Calculated properties

When TiO₂(112) [I4₁/amd] grown on M'-GdTaO₄(001), fit 2 is calculated with r²SCAN+rVV10 with HSE06 band edges (remark: 4f levels left out), the valence-band offset (TiO₂ minus GdTaO₄) is 0.309 eV and the conduction-band offset (TiO₂ minus GdTaO₄) is -1.70 eV.

When cubic Li₂S(111) grown on trigonal Ge₂As₂Te₅(0001) is calculated with r²SCAN+rVV10 with HSE06 band edges, the valence-band offset (Li₂S minus Ge₂As₂Te₅) is -1.15 eV and the conduction-band offset (Li₂S minus Ge₂As₂Te₅) is 2.72 eV.

When cubic BeS(110) grown on rock-salt TbN(100), fit 2 is calculated with r²SCAN+rVV10 with HSE06 band edges (remark: 4f levels left out), the valence-band offset (BeS minus TbN) is -1.18 eV and the conduction-band offset (BeS minus TbN) is 2.17 eV.

We ran r²SCAN+rVV10 with HSE06 band edges on monoclinic YTaO₄(010) grown on monoclinic LuNbO₄(010) and found that its valence-band offset (YTaO₄ minus LuNbO₄) is -0.0875 eV and its conduction-band offset (YTaO₄ minus LuNbO₄) is 0.342 eV.

When trigonal MgCl₂(0001) grown on rhombohedral LiRhO₂(0001) is calculated with r²SCAN+rVV10 with HSE06 band edges, the valence-band offset (MgCl₂ minus LiRhO₂) is -5.09 eV and the conduction-band offset (MgCl₂ minus LiRhO₂) is -1.47 eV.

We ran r²SCAN+rVV10 with HSE06 band edges on tetragonal ZnF₂(110) grown on zircon-type HfSiO₄(100) and found that its valence-band offset (ZnF₂ minus HfSiO₄) is -0.626 eV and its conduction-band offset (ZnF₂ minus HfSiO₄) is -1.76 eV.

We ran r²SCAN+rVV10 with HSE06 band edges on cubic NaCl(100) grown on cubic MgS(100) and found that its valence-band offset (NaCl minus MgS) is -1.70 eV and its conduction-band offset (NaCl minus MgS) is 1.15 eV.

We ran r²SCAN+rVV10 with HSE06 band edges on cubic NaBr(110) grown on tetragonal AgGaS₂(101), fit 2 and found that its valence-band offset (NaBr minus AgGaS₂) is -1.87 eV and its conduction-band offset (NaBr minus AgGaS₂) is 1.20 eV.

We ran r²SCAN+rVV10 with HSE06 band edges on antifluorite Mg₂Si(110) grown on monoclinic As₂Se₃(010) and found that its valence-band offset (Mg₂Si minus As₂Se₃) is 0.893 eV and its conduction-band offset (Mg₂Si minus As₂Se₃) is -0.535 eV.

We ran r²SCAN+rVV10 with HSE06 band edges on tetragonal LaOBr(001) grown on rhombohedral GeTe(112̄0), fit 2 and found that its valence-band offset (LaOBr minus GeTe) is -3.11 eV and its conduction-band offset (LaOBr minus GeTe) is 1.21 eV.

We ran r²SCAN+rVV10 with HSE06 band edges on hexagonal MgTe(101̄0) grown on cubic Mg₂Ge(111) and found that its valence-band offset (MgTe minus Mg₂Ge) is -1.76 eV and its conduction-band offset (MgTe minus Mg₂Ge) is 0.932 eV.

When rock-salt MgO(100) grown on hexagonal CaP(101̄0) is calculated with r²SCAN+rVV10 with HSE06 band edges, the valence-band offset (MgO minus CaP) is -3.70 eV and the conduction-band offset (MgO minus CaP) is 1.97 eV.

When orthorhombic CaZrO₃(001) grown on cubic CdTe(110) is calculated with r²SCAN+rVV10 with HSE06 band edges, the valence-band offset (CaZrO₃ minus CdTe) is -2.44 eV and the conduction-band offset (CaZrO₃ minus CdTe) is 1.90 eV.

We ran r²SCAN+rVV10 with HSE06 band edges on P63mc AlN(11-20) on Pna21 CdP2(010), fit 3 and found that its valence-band offset (AlN minus CdP₂) is -2.36 eV and its conduction-band offset (AlN minus CdP₂) is 1.16 eV.

We ran r²SCAN+rVV10 with HSE06 band edges on rock-salt LiF(100) grown on rhombohedral Ca₂AsI(101̄4) and found that its valence-band offset (LiF minus Ca₂AsI) is -5.92 eV and its conduction-band offset (LiF minus Ca₂AsI) is 3.83 eV.

We ran r²SCAN+rVV10 with HSE06 band edges on cubic RbBr(100) grown on trigonal BaMg₂Bi₂(101̄1) and found that its valence-band offset (RbBr minus BaMg₂Bi₂) is -4.47 eV and its conduction-band offset (RbBr minus BaMg₂Bi₂) is 0.321 eV.

When monoclinic SrNb₂O₆(010) grown on cubic PbSe(110) is calculated with r²SCAN+rVV10 with HSE06 band edges, the valence-band offset (SrNb₂O₆ minus PbSe) is -3.53 eV and the conduction-band offset (SrNb₂O₆ minus PbSe) is 0.668 eV.

We ran r²SCAN+rVV10 with HSE06 band edges on cubic NaBr(110) grown on cubic ScNiSb(110), fit 3 and found that its valence-band offset (NaBr minus ScNiSb) is -4.56 eV and its conduction-band offset (NaBr minus ScNiSb) is 0.421 eV.

When tetragonal CaO₂(001) grown on hexagonal ZnO(101̄0) is calculated with r²SCAN+rVV10 with HSE06 band edges, the valence-band offset (CaO₂ minus ZnO) is 0.00476 eV and the conduction-band offset (CaO₂ minus ZnO) is 2.59 eV.

We ran r²SCAN+rVV10 with HSE06 band edges on cubic SrO(100) grown on rhombohedral NaNO₃(101̄4) and found that its valence-band offset (SrO minus NaNO₃) is 3.17 eV and its conduction-band offset (SrO minus NaNO₃) is 2.82 eV.

When cubic AgBr(100) grown on cubic SrZrO₃(100), fit 4 is calculated with r²SCAN+rVV10 with HSE06 band edges, the valence-band offset (AgBr minus SrZrO₃) is 1.39 eV and the conduction-band offset (AgBr minus SrZrO₃) is -1.52 eV.

We ran r²SCAN+rVV10 with HSE06 band edges on tetragonal CuInSe₂(101) grown on rhombohedral RbNdO₂(101̄4) (remark: 4f levels left out) and found that its valence-band offset (CuInSe₂ minus RbNdO₂) is 0.752 eV and its conduction-band offset (CuInSe₂ minus RbNdO₂) is -3.30 eV.

When R-3 BiI3(0001) on P-3m1 BaMg2P2(0001) is calculated with r²SCAN+rVV10 with HSE06 band edges, the valence-band offset (BiI₃ minus BaMg₂P₂) is -2.41 eV and the conduction-band offset (BiI₃ minus BaMg₂P₂) is -2.16 eV.

We ran r²SCAN+rVV10 with HSE06 band edges on hexagonal MoTe₂(0001) grown on α-GaGeTe(0001) and found that its valence-band offset (MoTe₂ minus GaGeTe) is -0.443 eV and its conduction-band offset (MoTe₂ minus GaGeTe) is -0.0388 eV.

We ran r²SCAN+rVV10 with HSE06 band edges on cubic CdS(110) grown on hexagonal YCuO₂(112̄2), fit 2 and found that its valence-band offset (CdS minus YCuO₂) is -0.226 eV and its conduction-band offset (CdS minus YCuO₂) is -2.04 eV.

When Fm-3m CsF(100) on Ia-3 Sc2O3(100) is calculated with r²SCAN+rVV10 with HSE06 band edges, the valence-band offset (CsF minus Sc₂O₃) is -1.91 eV and the conduction-band offset (CsF minus Sc₂O₃) is -0.247 eV.

We ran r²SCAN+rVV10 with HSE06 band edges on hexagonal CaP(101̄0) grown on orthorhombic Sb₂Se₃(100) and found that its valence-band offset (CaP minus Sb₂Se₃) is 0.293 eV and its conduction-band offset (CaP minus Sb₂Se₃) is -0.0212 eV.

We ran r²SCAN+rVV10 with HSE06 band edges on Fm-3m BaF2(110) on F-43m GaSb(110) and found that its valence-band offset (BaF₂ minus GaSb) is -6.36 eV and its conduction-band offset (BaF₂ minus GaSb) is 1.86 eV.

When cubic RbF(100) grown on trigonal CaCd₂Sb₂(0001) is calculated with r²SCAN+rVV10 with HSE06 band edges, the valence-band offset (RbF minus CaCd₂Sb₂) is -5.07 eV and the conduction-band offset (RbF minus CaCd₂Sb₂) is 2.09 eV.

When cubic ZnSe(111)A grown on orthorhombic Ag₃PSe₄(010) is calculated with r²SCAN+rVV10 with HSE06 band edges, the valence-band offset (ZnSe minus Ag₃PSe₄) is -0.104 eV and the conduction-band offset (ZnSe minus Ag₃PSe₄) is 0.910 eV.

When hexagonal ZnO(101̄0) grown on orthorhombic ZnGeN₂(100) is calculated with r²SCAN+rVV10 with HSE06 band edges, the valence-band offset (ZnO minus ZnGeN₂) is -0.832 eV and the conduction-band offset (ZnO minus ZnGeN₂) is -1.57 eV.

We ran r²SCAN+rVV10 with HSE06 band edges on tetragonal HgCdTe₂(100) [zincblende (110)] grown on perovskite YScO₃(001) and found that its valence-band offset (HgCdTe₂ minus YScO₃) is 2.22 eV and its conduction-band offset (HgCdTe₂ minus YScO₃) is -3.65 eV.